First-principles data

formula & space group & theory & ω$_{p}$ [eV] & root-mean-square Fermi velocity [×10⁵ m/s] & bulk resistivity × electron mean free path [×10⁻¹⁶ Ω m²] & ħω_p,min [eV] & ω$_{p}$,max [eV] & ρλ product along the best axis [×10⁻¹⁶ Ω m²] \\
\hline
NiSe$_{4}$Ta$_{2}$Te & No. 63 & r²SCAN+rVV10 & 1.43 & 2.82 & 73.3 & 0.50 & 2.19 & 33.9 \\
Cr$_{5}$O$_{9}$ & No. 2 & r²SCAN+U & 0.98 & 1.17 & 64.0 & 0.71 & 1.21 & 43.5 \\
La2CoNi3Ge4 & P-4m2 & r²SCAN & 2.75 & 2.92 & 21.4 & 2.02 & 3.05 & 17.8 \\
AuGe$_{2}$LaNi & No. 119 & r²SCAN & 4.89 & 6.42 & 13.6 & 4.28 & 5.91 & 9.77 \\
La4YMg5 & P4/mmm & r²SCAN & 2.74 & 2.92 & 22.3 & 2.22 & 2.96 & 18.8 \\
AuPtZn$_{2}$ & No. 65 & r²SCAN & 7.13 & 10.6 & 11.4 & 6.00 & 8.57 & 8.32 \\
Sc4CoRh2Zn & R-3m & r²SCAN & 2.77 & 3.67 & 25.0 & 2.41 & 2.94 & 22.3 \\
BiO$_{8}$Sc$_{2}$Te & No. 65 & r²SCAN & 2.64 & 5.90 & 42.0 & 0.24 & 4.38 & 15.3 \\
MgNiSi & No. 139 & r²SCAN & 5.26 & 5.70 & 11.1 & 3.29 & 6.00 & 8.55 \\
Se$_{6}$Sn$_{2}$Ta & No. 12 & r²SCAN+rVV10 & 2.14 & 4.96 & 54.5 & 0.43 & 3.34 & 22.3 \\
Cu$_{2}$MnZn$_{8}$ & No. 2 & r²SCAN & 4.50 & 5.98 & 15.9 & 4.12 & 4.95 & 14.2 \\
Ru$_{2}$Sc$_{2}$Ti & No. 65 & r²SCAN & 3.92 & 4.92 & 16.6 & 3.47 & 4.45 & 12.8 \\